Simulation summary

r2SCAN+rVV10 run on Zr3SeCl7 in P3m1 finished: distance to the next valence band of its spin = 0.00 eV
r2SCAN run on Y7Co2Se2 in Imm2 finished: states at the Fermi level = 0.58 per eV per atom